4H-SiC (P6₃mc), Cᵢ-S_{C} complex, 4H polytype, charge +1, spin 1/2, on the hexagonal site of C, about C1 symmetry, nucleus: Si with 4 C at 1.86 to 1.89 Å, 2.25 Å from the atom with the most spin by PBEsol on HSE06 geometries => spin-up minus spin-down electron count in the atom's Voronoi cell 0.032 electrons
monoclinic HfO2 (P21/c), W on Hf's site next to Y on Hf's site, charge 0, spin 1/2, about C1 symmetry, nucleus: Hf with 7 O at 2.04 to 2.23 Å, 3.4 Å from the atom with the most spin by DD-PBE0 on HSE06 geometries => spin-up minus spin-down electron count in the atom's Voronoi cell 0.006 electrons
diamond cubic Si (Fd-3m), S on Si's site next to interstitial Ni, charge +1, spin 1/2, about C1 symmetry, nucleus: Si with 1 S at 2.32 Å and 3 Si at 2.34 to 2.37 Å, 4.21 Å from the atom with the most spin by HSE => spin-up minus spin-down electron count in the atom's Voronoi cell 0.049 electrons, l = 0 projected spin population in the atom's PAW sphere 0.001 electrons, p-projected spin magnetization within the atom's PAW sphere 0.016 electrons, d-orbital spin population in the atom's PAW sphere 0.001 electrons
A-type La₂O₃, point defect Sc_{La}, charge -1, spin 1/2, about Cs symmetry, nucleus: La with 7 O at 2.33 to 2.77 Å, 6.73 Å from the atom with the most spin, mean of 2 alike by HSE (remark: the cell is far too small for this state) => spin-up minus spin-down electron count in the atom's Voronoi cell 0.004 electrons, d-orbital spin population in the atom's PAW sphere 0.002 electrons, f-electron spin density integrated over the atomic PAW sphere 0.001 electrons
3C-GaP, S_{P}-S_{P} complex, charge +1, spin 1/2, about C2v symmetry, nucleus: P with 4 Ga at 2.35 to 2.39 Å, 2.39 Å from the atom with the most spin, mean of 2 alike by PBEsol on HSE06 geometries (remark: this charge is never the stable one) => spin-up minus spin-down electron count in the atom's Voronoi cell 0.056 electrons
monoclinic ZrO2 (P21/c), Ni on Zr's site, charge -2, spin 1, about C1 symmetry, nucleus: Ni with 5 O at 1.98 to 2.27 Å, part of the defect and with the most spin by PBEsol on HSE06 geometries => spin-up minus spin-down electron count in the atom's Voronoi cell 1.581 electrons
zinc-blende SiGe, point defect Pt_{Si}, an ordered alloy, charge +1, spin 1/2, about C3v symmetry, nucleus: Si with 4 Ge at 2.40 Å, 7.8 Å from the atom with the most spin, mean of 3 alike by r2SCAN on HSE06 geometries (remark: sensitive to the k-mesh) => spin-up minus spin-down electron count in the atom's Voronoi cell 0.013 electrons
hexagonal GaN, Zn_{Ga}-Cd_{Ga} complex, charge 0, spin 1, about C1 symmetry, nucleus: Cd with 4 N at 2.12 to 2.23 Å, part of the defect, 2.17 Å from the atom with the most spin by PBEsol on HSE06 geometries => spin-up minus spin-down electron count in the atom's Voronoi cell 0.065 electrons
quartz (SiO₂) (P3₂21), Fᵢ-S_{O} complex, charge 0, spin 1/2, about C1 symmetry, nucleus: Si with 3 O at 1.60 to 1.61 Å and 1 S at 2.09 Å, 2.09 Å from the atom with the most spin by DD-PBE0 on HSE06 geometries => spin-up minus spin-down electron count in the atom's Voronoi cell 0.010 electrons
HfSiO4 (I41/amd), Ti on Hf's site next to Y on Hf's site, charge 0, spin 1/2, about C1 symmetry, nucleus: Ti with 8 O at 1.96 to 2.57 Å, part of the defect, 2.18 Å from the atom with the most spin by DD-PBE0 on HSE06 geometries => spin-up minus spin-down electron count in the atom's Voronoi cell -0.024 electrons
MgO (Fm-3m), Cr on Mg's site, charge +1, spin 3/2, about Oh symmetry, nucleus: Cr with 6 O at 2.02 Å, part of the defect and with the most spin by r2SCAN on HSE06 geometries => spin-up minus spin-down electron count in the atom's Voronoi cell 2.802 electrons
diamond-cubic Ge (Fd-3m), Hg on Ge's site, at the measured lattice, charge -1, spin 1/2, about Cs symmetry, nucleus: Ge with 4 Ge at 2.44 to 2.45 Å, 3.94 Å from the atom with the most spin by DD-PBE0 on HSE06 geometries (remark: probably depends on the cell's size; sensitive to the k-mesh) => spin-up minus spin-down electron count in the atom's Voronoi cell 0.021 electrons
bixbyite Y₂O₃, Hf_{Y}-Hf_{Y} complex, charge -1, spin 1/2, on the Y site with 6 O at a mean 2.28 Å and the Y site with 6 O at a mean 2.28 Å, about C1 symmetry, nucleus: Hf with 5 O at 2.07 to 2.26 Å, part of the defect, 3.88 Å from the atom with the most spin by r2SCAN on HSE06 geometries => spin-up minus spin-down electron count in the atom's Voronoi cell 0.004 electrons
rutile (TiO₂), F_{O}-Al_{Ti} complex, charge -1, spin 1/2, about C1 symmetry, nucleus: F with 1 Al at 1.91 Å and 2 Ti at 2.18 to 2.20 Å, part of the defect, 4.44 Å from the atom with the most spin by r2SCAN on HSE06 geometries => spin-up minus spin-down electron count in the atom's Voronoi cell 0.000 electrons
rutile SnO₂, point defect Co_{Sn}, charge -1, spin 2, about D2h symmetry, nucleus: Sn with 6 O at 2.03 to 2.09 Å, 3.68 Å from the atom with the most spin, mean of 4 alike by r2SCAN on HSE06 geometries => spin-up minus spin-down electron count in the atom's Voronoi cell 0.002 electrons
wurtzite AlN (P63mc), Ta on Al's site, charge +1, spin 1/2, about Cs symmetry, nucleus: Al with 4 N at 1.86 to 1.90 Å, 3.2 Å from the atom with the most spin, mean of 2 alike by r2SCAN on HSE06 geometries => spin-up minus spin-down electron count in the atom's Voronoi cell 0.008 electrons